DFT-PBEsol gives ReO3-type ZrCaF$_{6}$ (compare: mixture) a GGA-PBEsol atomic volume of 19.26 A^3/atom and a formation energy calculated with the PBEsol functional of -3.844 eV atom⁻¹.
DFT-PBEsol gives BaCu$_{2}$Sn$_{2}$ intermetallic (C2/m, no. 12) (compare: mixture) a GGA-PBEsol atomic volume of 23.21 A^3/atom and a formation energy calculated with the PBEsol functional of -0.374 eV atom⁻¹.
DFT-PBEsol gives the zirconium phosphide Zr$_{8}$P$_{7}$ (Fm$\bar{3}$m, no. 225) (compare: mixture) a GGA-PBEsol atomic volume of 18.75 A^3/atom and a formation energy calculated with the PBEsol functional of -1.347 eV atom⁻¹.
DFT-PBEsol predicts that PdHgPb intermetallic (F$\bar{4}$3m, no. 216) (compare: mixture) has a GGA-PBEsol atomic volume of 22.99 A^3/atom and a formation energy calculated with the PBEsol functional of -0.160 eV atom⁻¹.